Calculated properties

RuAl (space group Pm-3m), V_Al–P complex, P coordinated by 8 Ru and 6 Al
functional: r2SCAN meta-GGA
minimum P-Ru distance: 2.48 Å
minimum P-Al distance: 3.07 Å
off-center displacement of P from the vacancy at the nearest ideal Al site: 0.00 Å